First-principles data

| Formula | Symmetry | System | Theory | Remark | Result | measured |
|---|---|---|---|---|---|---|
| K₆ZnSe₄ | P6₃mc | at 1.5 GPa | DFT-r2SCAN | - | theoretical band gap 2.16 eV | - |
| vanadium(IV) selenide (VSe₂) | - | freestanding sheet, +1.5% biaxial strain in its plane | DFT-HSE06 | not the ground state; doubtful: this k-mesh is coarse for a metal | work function 4.72 eV | - |
| zeta-Nb₄C₃ | - | - | PBE+D3(BJ) | - | lattice constant a 3.120 Å; lattice constant c 30.38 Å; density 7.932 g/cm³; mean distance to the nearest neighbour 2.181 Å | a = 3.14, c = 30.1 Å (laitakarite type) |
| Nb₂VN₃ | Immm | - | rSCAN | - | magnetic moment 0.27 μB per atom | - |
| Hf₂ZrSe₆ | - | freestanding sheet, +1.5% biaxial strain in its plane | DFT-PBEsol | - | ionization energy 5.63 eV | - |
| VNbO₄ | I4̄m2 | -0.5% biaxial strain in the (001) plane | DFT-PBEsol | - | magnetic moment 0.30 μB per atom | - |
| La2YLuO6 | P3m1 | - | revTPSS | - | electron effective mass 1.50 electron masses | - |
| TaW₂Mo₂ | C2/m | +1.6% biaxial strain in the (001) plane | DFT-PBEsol | - | density of states within about 0.2 eV of the Fermi level 0.439 states/eV per atom; energy relative to the unstrained cell 10.86 meV/atom; mean in-plane stress, positive in tension 6.862 GPa | - |
| NiAs-type titanium monoarsenide | - | - | DFT-PBEsol | - | density of states within about 0.2 eV of the Fermi level 0.847 states/eV per atom; mean Fermi velocity 2.609 10⁵ m/s | - |
| Sc₃AlN₄ | Cmmm | - | HSEsol | - | theoretical smallest direct gap 1.221 eV | - |
| cubic zinc(II) sulfide | - | +0.75% uniaxial strain along [111] | DFT-PBEsol | - | static dielectric constant 9.0 | ZnS (sphalerite, F-43m): static permittivity 8.32 (single crystal, clamped (constant strain)) |
| Ga₃AlAs₃Sb | Pm | - | mBJ | - | theoretical band gap 0.70 eV | - |
| MgAlCH | P4/mmm | +0.75% uniaxial strain along [110] | RPBE | - | volume 10.4 Å³ per atom | - |
| WMoS₂Se₂ | P3m1 | - | PET-MAD-S 1.6+D3(BJ) (machine-learned potential) | - | volume 19.3 Å³ per atom | - |
| Hf₃ZrSe₈ | - | freestanding sheet, +2.25% biaxial strain in its plane | DFT-PBE | - | energy relative to the unstrained cell 9.907 meV/atom; mean in-plane stress, positive in tension 1.667 N/m | - |
| zinc silicon nitride (ZnSiN₂) | P3m1 | +2.25% biaxial strain in the (0001) plane, other dimensions held | DFT-PBE | - | lowest optical phonon at the zone centre (negative if imaginary) 167.3 cm⁻¹ | - |